K2NpPuBr8 in P-1
functional: HSE06
calculated band gap Eg: 2.7 eV

PaTiCl6 in C2/m
functional: HSE06
calculated band gap Eg: 2.2 eV

Li₃Pu₂TiS₆ in C2/m, #12
functional: HSE06
calculated band gap Eg: 1.4 eV

Au4Sb2Te3 in C2/m
functional: HSE06
calculated band gap Eg: 0.0 eV

Ni₆GaGe in P4/mmm, #123
functional: r2SCAN
calculated band gap Eg: 0.0 eV

NbNiB2 in Pnma
functional: r2SCAN
calculated band gap Eg: 0.0 eV

CeU₃O₈ in Cmmm, #65
functional: HSE06
calculated band gap Eg: 1.1 eV

Ba₂SnSbP in P2₁/m, #11
functional: HSE06
calculated band gap Eg: 0.2 eV